{"compound": "K4H3F", "space_group": "Pm-3m", "system": "neutral K vacancy (next to 2 F and 4 H), 32-atom cell", "method": "DFT-PBEsol", "net spin moment of the cell [μB]": 1, "largest spin moment on one atom [μB]": 0.036}
{"compound": "In2YKCl6", "space_group": "R3", "system": "Ti_Y, 1 in 4", "method": "DFT (LDA)", "net spin moment of the cell [μB]": 0.997, "largest spin moment on one atom [μB]": 0.838}
{"compound": "GaCs3F6", "space_group": "R-3", "system": "S_F, 1 in 24", "method": "DFT-PBEsol", "net spin moment of the cell [μB]": 1, "largest spin moment on one atom [μB]": 0.594}
{"compound": "ordered Hf0.75Zr0.25O2", "space_group": "I-42m", "system": "Nb_Hf (site 2 of 2), 1 in 12", "method": "MN15-L", "net spin moment of the cell [μB]": 1, "largest spin moment on one atom [μB]": 0.803}
{"compound": "zinc orthosilicate-V", "space_group": "Imma", "system": "Bi_Si, 1 in 4", "method": "BEEF-vdW", "net spin moment of the cell [μB]": 0.905, "largest spin moment on one atom [μB]": 0.206}
{"compound": "Ra2IrNiO6", "space_group": "Fm-3m", "system": "neutral Ni interstitial, 30-atom cell", "method": "r2SCAN+rVV10", "net spin moment of the cell [μB]": 13, "largest spin moment on one atom [μB]": 1.736}
{"compound": "Mg8PSe7", "space_group": "Imma", "system": "middle pair", "method": "DFT (r2SCAN)", "net spin moment of the cell [μB]": 2, "largest spin moment on one atom [μB]": 0.488, "interaction energy of the pair (negative for attraction) [eV]": -0.034}
{"compound": "palmierite-type strontium orthovanadate", "system": "Mo_V, 1 in 4", "method": "DFT (r2SCAN)", "net spin moment of the cell [μB]": 1}
{"compound": "PtLaI", "system": "Te_I in a sheet, 1 in 8", "method": "DFT-PBEsol", "remark": "doubtful: the moment doesn't fit the electron count, so bands are partly filled on this k-mesh", "net spin moment of the cell [μB]": 0.770, "largest spin moment on one atom [μB]": 0.058}
{"compound": "InGa4BAs6", "space_group": "P-4m2", "system": "neutral As vacancy (next to 2 B and 2 Ga), 24-atom cell", "method": "HISS", "net spin moment of the cell [μB]": 1, "largest spin moment on one atom [μB]": 0.225}
{"compound": "Ba5P4", "space_group": "Cmce", "system": "Si_P (next to 1 P), 1 in 16", "method": "DFT (r2SCAN)", "net spin moment of the cell [μB]": 1, "largest spin moment on one atom [μB]": 0.186}
{"compound": "ordered Mg0.75Cd0.25O", "space_group": "Pmn21", "system": "Cu_Cd, 1 in 4", "method": "r2SCAN+D3(BJ)-ATM", "net spin moment of the cell [μB]": 1, "largest spin moment on one atom [μB]": 0.698}
{"compound": "NpLi4O5", "space_group": "I4/m", "system": "neutral Li_i, 30-atom cell", "method": "PBEsol+U", "net spin moment of the cell [μB]": 4, "largest spin moment on one atom [μB]": 1.712}
{"compound": "PtSn3S5Se3", "space_group": "Pm", "system": "P_S (site 1 of 5), 1 in 10", "method": "DFT-PBEsol", "remark": "doubtful", "net spin moment of the cell [μB]": 0.257, "largest spin moment on one atom [μB]": 0.105}
{"compound": "GaMnInF6", "space_group": "P312", "system": "neutral Li_i, 27-atom cell", "method": "OFR2", "net spin moment of the cell [μB]": 14, "largest spin moment on one atom [μB]": 4.560}
{"compound": "HgZn7S7Te", "space_group": "Pm", "system": "Ag substituting for Zn (site 7 of 7), 1 in 14", "method": "DFT-PBEsol", "remark": "doubtful", "net spin moment of the cell [μB]": 0.094, "largest spin moment on one atom [μB]": 0.016}
{"compound": "Ga5AlP3As3", "space_group": "P3m1", "system": "neutral As vacancy (site 2 of 3), 36-atom cell", "method": "hybrid DFT (HSE06)", "remark": "doubtful", "net spin moment of the cell [μB]": 1, "largest spin moment on one atom [μB]": 0.125}
{"compound": "Al3Ga4ScN8", "space_group": "Cm", "system": "neutral V_Ga (site 4 of 4), 32-atom cell", "method": "DFT (LDA)", "net spin moment of the cell [μB]": 3.002, "largest spin moment on one atom [μB]": 0.450}
{"compound": "SrNa2O2", "space_group": "P-3m1", "system": "La_Sr, 1 in 6", "method": "DFT-PBEsol", "remark": "doubtful", "net spin moment of the cell [μB]": 0.312, "largest spin moment on one atom [μB]": 0.004}
{"compound": "alpha-FeSO4", "space_group": "Cmcm", "system": "neutral Fe vacancy, 36-atom cell", "method": "HISS", "net spin moment of the cell [μB]": 22, "largest spin moment on one atom [μB]": 4.302}
{"compound": "CuNpPO", "space_group": "P4/nmm", "system": "Lu_Np, 1 in 8", "method": "hybrid DFT (HSE06)", "net spin moment of the cell [μB]": 21.09, "largest spin moment on one atom [μB]": 2.677}
{"compound": "KBPO4F", "space_group": "Cc", "system": "neutral V_F, 48-atom cell", "method": "DFT-PBEsol", "remark": "doubtful: the cell isn't fully relaxed", "net spin moment of the cell [μB]": 1, "largest spin moment on one atom [μB]": 0.179}
{"compound": "SnSi10C", "space_group": "Pm", "system": "neutral Si vacancy (site 1 of 10), 48-atom cell", "method": "DFT (r2SCAN)", "remark": "doubtful", "net spin moment of the cell [μB]": 0.000, "largest spin moment on one atom [μB]": 0.000}
{"compound": "KNaAl2Si2", "space_group": "P4mm", "system": "neutral Na vacancy, 48-atom cell", "method": "DFT (r2SCAN)", "remark": "doubtful", "net spin moment of the cell [μB]": 0.498, "largest spin moment on one atom [μB]": 0.041}
{"compound": "HP2-silicon(IV) sulfide", "space_group": "P21/c", "system": "Bi_Si (site 1 of 3), 1 in 12", "method": "MGGAC", "remark": "doubtful", "net spin moment of the cell [μB]": 0.370, "largest spin moment on one atom [μB]": 0.082}
{"compound": "CuBSe2", "space_group": "Pna21", "system": "Cl_Se (site 1 of 2), 1 in 16", "method": "DFT (r2SCAN)", "net spin moment of the cell [μB]": 1, "largest spin moment on one atom [μB]": 0.151}
{"compound": "roquesite (copper indium disulfide)", "system": "Ta_In, 1 in 8", "method": "DFT (r2SCAN)", "net spin moment of the cell [μB]": 1.926, "largest spin moment on one atom [μB]": 0.972}
{"compound": "RbKSn2Bi2", "space_group": "P3m1", "system": "neutral Bi vacancy (site 1 of 2), 24-atom cell", "method": "BLYP", "remark": "doubtful", "net spin moment of the cell [μB]": 1}
{"compound": "ilmenite-type zinc metatitanate", "space_group": "R-3", "system": "Ni_Zn, 25% Ni", "method": "DFT (r2SCAN)", "net spin moment of the cell [μB]": 2, "largest spin moment on one atom [μB]": 1.663}
{"compound": "M-gadolinium orthotantalate", "system": "Zr_Gd, 1 in 4", "method": "r2SCAN0", "remark": "doubtful", "net spin moment of the cell [μB]": 20.25, "largest spin moment on one atom [μB]": 6.804}
{"compound": "BiInRbH", "space_group": "R3m", "system": "neutral V_Bi, 32-atom cell", "method": "optB86b-vdW", "remark": "doubtful: the moment doesn't fit the electron count, so bands are partly filled on this k-mesh", "net spin moment of the cell [μB]": 0.550, "largest spin moment on one atom [μB]": 0.043}
{"compound": "ZnNi7", "space_group": "Fm-3m", "system": "neutral V_Ni (next to 10 Ni and 2 Zn), 32-atom cell", "method": "HISS", "remark": "doubtful: the cells may be in different spin or electronic states, so their differences needn't come from the stated change", "net spin moment of the cell [μB]": 21.4, "largest spin moment on one atom [μB]": 0.930}